DFT results

Q: What does r2SCAN + transition-state theory with r2SCAN vibrations give for Zr2Si in I4/mcm (off-stoichiometric, +0.2 at.% Zr) (remark: this method missed its lab check on diffusion in compounds; a lower path may exist)?
A: The Arrhenius activation energy of the basal-plane mass-transport diffusion coefficient of complete formula units (not a tracer coefficient) at 300 °C is 5.57 eV, the base-10 logarithm of the in-plane (basal) formula-unit diffusion coefficient for net, non-tracer transport, in cm²/s, at 100 °C is -75.3, the base-10 logarithm of the in-plane (basal) formula-unit diffusion coefficient for net, non-tracer transport, in cm²/s, at 300 °C is -49.0, the base-10 logarithm of the in-plane (basal) formula-unit diffusion coefficient for net, non-tracer transport, in cm²/s, at 400 °C is -41.8, the basal-plane Arrhenius prefactor of the formula-unit diffusivity for net mass transport, non-tracer is 0.8 cm²/s and the activation volume of the effective mass-transport diffusion coefficient of complete formula units, non-tracer, ⊥ c is 0.18 atomic volumes.

Task: estimate the RPBE//r2SCAN+rVV10 result for an inhibitor layer of acetylacetone (enol) (bound by Hacac → C5H7O2* + ½ H2) on bare TiN(100) (1.78 nm² cell) (remark: r2SCAN+rVV10 missed its lab check on layers' densities and losses; its electronic state is in doubt).
Answer: mean reaction energy of the molecules added between 3.4 and 3.9 per nm² 2.38 eV

Q: What does HSE06 give for vacant O site near the boundary between non-crystalline Al2O3 and non-crystalline SiO2 (distance to interface 1 = 3.1 Å, in a-SiO2, Si coordination number 2) (remark: one site in one model)?
A: The total spin magnetic moment (q = +2) is 0.00 Bohr magnetons and the minimum Si–Si distance across the vacancy (q = +2) is 4.78 Å.

Task: estimate the HISS result for Ir(Si) in β-Si3N4 in P6_3/m (total magnetization (μB): 1 for q = -2, 0 for q = -3, metastable minimum for q = -2) (remark: the spin is unsure; one vibration describes it poorly; such barriers missed their lab check, and real ones can be far lower).
Answer: classical activation energy for electron capture at charge -2, from the CC diagram 0.33 eV and ΔEb for e⁻ capture (Marcus), initial charge state -2 0.02 eV

Task: estimate the HSE06-D3(BJ)//r2SCAN+rVV10 with a ωB97M-V cluster correction result for the etch step (*O)3SiH + HF(g) + H2O(g) → (*O)3SiF + H2(g) + H2O(g) (HF replacing H, with H2O as the proton's relay) on α-cristobalite SiO2(101) with 4.9 Si-H per nm² (1.63 nm² cell) (remark: r2SCAN+rVV10 missed its lab check on barriers).
Answer: ΔE‡ relative to the adsorbed reactants 1.37 eV, saddle-point energy relative to the separated-reactant asymptote 0.66 eV and reverse activation barrier with respect to the adsorbed final state 2.30 eV

Task: estimate the r2SCAN+rVV10 result for a freestanding (11-20)-oriented α-Al2O3 (corundum structure, R-3c) film 6 cation layers thick (Miller indices referred to a 4.8 × 4.8 × 13.0 Å cell, under +2% biaxial strain, clean surfaces) (remark: not checked against measurements).
Answer: cation interlayer distance d_1,2, counted from the surface and averaged over the two sides of the slab 2.328 Å, cation interlayer distance d_2,3, counted from the surface and averaged over the two sides of the slab 2.356 Å and cation interlayer distance d_3,4, counted from the surface and averaged over the two sides of the slab 2.348 Å

Q: What does HSE06 give for an O vacancy in amorphous In-Ga-Zn oxide (In:Ga:Zn = 1:2:1) (171-atom sample no. 3, Fermi level at the conduction band minimum, against ½O2) (remark: a learned potential made the glass; not checked against measurements)?
A: The formation energy E^f[X^q] of the lowest-energy site, q = 0 is 2.59 eV.

Task: estimate the r²SCAN result for a Zn atom (bonded to 4 O; 3.40 Å from the defect) at interstitial H (charge -1; as a hydroxyl; nearest metals Zn at 2.4 Å, Zn at 2.4 Å, In at 2.5 Å, In at 2.6 Å and Zn at 3.4 Å) in amorphous In-Zn oxide (In:Zn = 1:3) (remark: such values missed their lab check; a learned potential made the glass; it may ionize in a larger cell; metals trap two of the electrons, and in HSE06 such forms are almost never as stable as charge +1).
Answer: nuclear quadrupole coupling constant C_Q of ⁶⁷Zn -23.2 MHz and electric-field-gradient (EFG) asymmetry η 0.44

Q: What does r2SCAN+rVV10 give for OH on Si(100)-(2×1) where every dimer carries one NH2 on one atom and one H on the other, the NH2 always on the same side of the row (molecularly adsorbed at 0.85 per nm²) (remark: a bond of the surface opens)?
A: The Bader charge on the adsorbate (net, positive for electron loss) is -0.88 e, the vacuum level shift upon adsorption is -0.13 eV and the magnitude of the net Hirshfeld spin moment on the adsorbate is 0.01 Bohr magnetons.

Q: What does rev-vdW-DF2//r2SCAN+rVV10 give for the reaction OH(surface) + 1/2 F2(g) → F(surface) + 1/2 O2(g) + 1/2 H2(g) on AlN(10-10), with one OH on each top Al and one H on each top N, after replacing 4.3 OH per nm² by F (surface unit cell of 0.93 nm²) (remark: not checked against measurements; the starting surface has a lower form)?
A: The average ΔE of reaction over the coverage range from zero to the present coverage is -0.71 eV.

Task: estimate the rev-vdW-DF2//r2SCAN+rVV10 result for the reaction Cu(hfac)2 → Cu(hfac)* + hfac* (Cu(hfac)2 = bis(hexafluoroacetylacetonato)copper) on bare Cu(111) slab (1.48 nm² surface unit cell) (remark: not checked against measurements).
Answer: reaction energy from the separated reactants to the adsorbed products, with the surface annealed -1.67 eV

Q: What does r²SCAN give for the O(i)–O(i) pair in baddeleyite-type HfO2 (net charge -2 e) (remark: such values missed their lab check)?
A: The oxygen 1s initial-state core-level shift (CLS) in binding energy with respect to the pristine crystal, for the one atom with the lower value among 2 inequivalent types 3.0 Å from the center of the defect is -0.64 eV, the initial-state ΔEB(O 1s) w.r.t. perfect crystal (one atom at r = 3.0 Å from defect center, higher-valued of 2 site types at this r) is -0.58 eV, the ΔEB(O 1s) w.r.t. perfect bulk (initial-state approx., 1 atom, 3.1 Å from defect center) is -0.27 eV, the ΔEB(O 1s) w.r.t. perfect bulk (initial-state approx., 1 atom, 3.3 Å from defect center) is -0.31 eV and the ΔEB(O 1s) w.r.t. perfect bulk (initial-state approx., 1 atom, 3.5 Å from defect center) is -0.36 eV.

Q: What does r2SCAN+rVV10 give for single Cr atom on freestanding 1T-PtS2 monolayer with two S vacancies at nearest sites on opposite faces (remark: not checked against measurements; may not be converged; the empty opening is metastable; the highest hop lies on one face, not in the crossing; leaving the opening costs more; a lower state that displaces an atom of the sheet isn't counted)?
A: The permeation barrier across the sheet, referenced to the lowest-energy site is 0.56 eV.

Q: What does r²SCAN give for an O atom (bonded to 1 Ga and 3 Zn; 3.22 Å from the defect) at an O vacancy holding one H (charge -1; as H on metal; the missing O was bonded to 2 In and 1 Ga; nearest metals Zn at 1.5 Å, In at 1.9 Å, Zn at 2.1 Å, Zn at 2.6 Å and Ga at 3.0 Å) in InGaZnO4 quenched into the amorphous state at 270 K ps⁻¹ (remark: not checked against measurements; a learned potential made the glass; metals trap two of the electrons, and in HSE06 such forms are almost never as stable as charge +1; includes a lasting rearrangement of the glass; without the cell's charged background, about 0.2 eV higher per unit of positive charge; with the core hole its sign may differ)?
A: The initial-state O 1s core-level shift (CLS) from the mean O binding energy in the defect-free film is 0.13 eV and the ΔEB(O 1s, initial state) with respect to the same site in the defect-free cell is -0.03 eV.

Task: estimate the r2SCAN+rVV10 result for the 8-formula-unit anatase TiO2 cell containing 1 substitutional La_Ti and 1 interstitial Li_i (lowest-energy config. found, stress σ = 0) (remark: this method missed its lab check; the rutile cell is partly reconstructed; these methods wrongly put other TiO2 phases below rutile).
Answer: E_rel (rutile reference) -28.1 meV per formula unit

Q: What does HSE06 on r2SCAN+rVV10 geometries give for a substrate-free Hf0.5Zr0.5O2 film 6 cation layers thick, cut parallel to the (100) plane of the non-polar Pbcn crystal (clean film at a biaxial strain of +1.5%, Hf planes alternating with Zr planes, indexed to a 4.9 × 5.7 × 5.2 Å bulk cell) (remark: not checked against measurements; the k-mesh can miss a band edge)?
A: The EA (bulk band edge, mean of both faces) is 2.68 eV.